With PET-OMat-S (machine-learned potential), we obtain for ZrVTe8 (space group P422) (+1% uniaxial strain along [110], other dimensions held) a strain-induced change in total energy of 0.593 meV/atom and a σ (uniaxial, tension positive) of 0.606 GPa.
Calculations on Li4TiO4 (space group Cmcm) (under uniaxial strain of +1% in the [001] direction) with rigid-ion Morse (force field) yield a strain-induced change in total energy of 0.388 meV/atom and a σ (uniaxial, tension positive) of 1.237 GPa.